Simulation summary

When a neutral Sn vacancy (site 2 of 3) in Ba2Au3Sn4Ge (space group P-4m2) (30-atom cell, from the pure elements) is calculated with DFT-PBEsol, the defect formation energy is 1.27 eV.